r2SCAN meta-GGA gives orthorhombic BaNi2Si2 (Cmcm) a R(450 nm) of 42 %, a R(550 nm) of 46 %, a R(633 nm) of 49 % and a R(650 nm) of 49 %.

r2SCAN+rVV10 predicts that monoclinic CoVTe4 (P2/m) has a mean atoms-in-molecules (AIM) charge on Co of 0.17 e, a mean atoms-in-molecules (AIM) charge on V of 1.10 e and a mean atoms-in-molecules (AIM) charge on Te of -0.32 e.

r2SCAN meta-GGA gives orthorhombic Sc2MgIn (Cmcm) a worst-axis resistivity scaling figure of merit ρ0 × λ of 33.7 ×10⁻¹⁶ Ω m².

r2SCAN meta-GGA predicts that rhombohedral PdHf3S6 (R-3) has a ⟨V_Bader⟩(Pd) of 17.2 Å^3, a ⟨V_Bader⟩(Hf) of 12.2 Å^3 and a ⟨V_Bader⟩(S) of 25.4 Å^3.

r2SCAN + spin-orbit coupling gives hafnon (hafnium silicate) a spin-orbit-induced spin splitting in the valence band of 0.00 meV, a linear spin-splitting coefficient for holes of 0.00 eV Å, a conduction-band spin splitting of 0.00 meV and a spin-splitting parameter α of the conduction band of 0.00 eV Å.

r2SCAN meta-GGA gives orthorhombic PuAl4 (Imma) an orbital-resolved DOS at EF for Pu 6d (eV⁻¹ per Pu atom) of 0.36, an orbital-resolved DOS at EF for Pu 5f (eV⁻¹ per Pu atom) of 2.07 and an orbital-resolved DOS at EF for Al 3p (eV⁻¹ per Al atom) of 0.17.

r2SCAN meta-GGA predicts that Sr2Pt3Zn4 (Cmce) has a worst-axis resistivity scaling figure of merit ρ0 × λ of 31.6 ×10⁻¹⁶ Ω m².

HSE06 hybrid DFT gives C7H6AuCl3N2 (Cc) a calculated direct band gap of 2.84 eV, a calculated energy gap including spin-orbit interaction of 2.66 eV and a calculated direct band gap with SOC of 2.88 eV.

r2SCAN meta-GGA predicts that tetragonal YMg2Ga (P4/mmm) has an imaginary part of the dielectric constant due to interband transitions at 0.5 eV of 51, an imaginary part of the dielectric constant due to interband transitions at 0.75 eV of 36, an imaginary part of the dielectric constant due to interband transitions at 1 eV of 23, an imaginary part of the dielectric constant due to interband transitions at 1.25 eV of 18, an imaginary part of the dielectric constant due to interband transitions at 1.5 eV of 16 and an imaginary part of the dielectric constant due to interband transitions at 2 eV of 21.

r2SCAN meta-GGA predicts that Hf2CuZn3 (Fmmm) has an unscreened plasma frequency of 4.91 eV, a √⟨v_F²⟩ of 4.78 ×10⁵ m/s, a ρ0λ product of 10.2 ×10⁻¹⁶ Ω m², a lowest Drude plasma frequency of 4.24 eV, a maximum plasma frequency of 5.98 eV and a product of bulk resistivity and mean free path (ρ0λ) along the optimal axis of 6.76 ×10⁻¹⁶ Ω m².

r2SCAN meta-GGA gives La7Zn (Fm-3m) a stiffness matrix element C11 of 37.6 GPa, a stiffness matrix element C12 of 22.5 GPa and a stiffness matrix element C44 of 27.5 GPa.

r2SCAN+rVV10 gives monoclinic KCeBr4 (C2/m) a magnetisation μ0M of 0.053 T.